{"formula": "La₁₂Ni₆Sn", "sg": "#204", "xc": "r²SCAN", "nearest neighbours (Ni–Ni) [Å]": 2.56, "nearest neighbours (La–Ni) [Å]": 2.76, "nearest neighbours (La–Sn) [Å]": 3.69}
{"formula": "Pd₄Ag₃Au₄", "sg": "#71", "xc": "r²SCAN", "nearest neighbours (Pd–Au) [Å]": 2.79, "nearest neighbours (Ag–Au) [Å]": 2.80, "nearest neighbours (Pd–Ag) [Å]": 2.81, "nearest neighbours (Ag–Ag) [Å]": 2.82}
{"formula": "NaVTe₂", "sg": "#12", "xc": "r²SCAN+rVV10", "nearest neighbours (V–Te) [Å]": 2.78, "nearest neighbours (Na–Te) [Å]": 3.17}
{"formula": "Bi₄Te₃", "sg": "#166", "xc": "r²SCAN+rVV10", "nearest neighbours (Bi–Bi) [Å]": 3.05, "nearest neighbours (Bi–Te) [Å]": 3.07}